| crystal | space group | theory | result |
|---|---|---|---|
| LiAcPt2In | I-4m2 | DFT-r2SCAN | density of states at the Fermi energy including spin-orbit interaction 0.36 per eV per atom |
| Y4CrOS6 | Pmn21 | DFT-r2SCAN | effective mass of holes in the c direction 2.8 m0; a-axis hole effective mass 5.6 m0 |
| K3Ho2YO6 | C2/m | DFT-r2SCAN | formation energy from the elements -3.04 eV atom⁻¹ |
| HoOs2Si2 | I4/mmm | DFT-r2SCAN | real part of the dielectric function at 633 nm -0.10; imaginary part of the dielectric function at 633 nm 7.7 |